{"compound": "TiV3O9", "space_group": "Cc", "method": "r²SCAN+U", "remark": "the magnetic order is undecided", "net magnetic moment μ [μB per atom]": 0.08}
{"compound": "BeCdSi2P4", "space_group": "I-4", "method": "r²SCAN", "net magnetic moment μ [μB per atom]": 0.00}
{"compound": "Mg3Cr2S6", "space_group": "P-31c", "method": "r²SCAN", "net magnetic moment μ [μB per atom]": 0.00}
{"compound": "CaAl2Ge2O8", "space_group": "P-3", "method": "r²SCAN", "net magnetic moment μ [μB per atom]": 0.00}
{"compound": "Zr5Te4", "space_group": "I4/m", "method": "r²SCAN+rVV10", "net magnetic moment μ [μB per atom]": 0.00}
{"compound": "Li3Ni4SbO8", "space_group": "C2/m", "method": "HSE", "net magnetic moment μ [μB per atom]": 0.25}
{"compound": "B2 LuRh", "method": "r²SCAN", "net magnetic moment μ [μB per atom]": 0.00}
{"compound": "PbZrO4", "space_group": "I41/a", "method": "HSEsol", "net magnetic moment μ [μB per atom]": 0.00}